Simulation summary

Compound  System  Theory  Remark  Initial-state Ga 1s binding energy relative to the average for gallium in the defect-free film [eV]  Ga 1s binding energy shift in the initial-state approximation, relative to the same atom without the defect [eV]
amorphous InGaZnO4 generated with a cooling rate of 3 K/ps  Ga atom (bonded to 4 O; 3.81 Å from the defect) at an O vacancy (charge 0; the missing O was bonded to 2 In and 1 Ga; nearest metals Ga at 1.5 Å, In at 1.8 Å, In at 2.4 Å, Zn at 3.2 Å and Zn at 3.2 Å)  r²SCAN  not checked against measurements; a learned potential made the glass; with the core hole its sign may differ  0.08  -0.15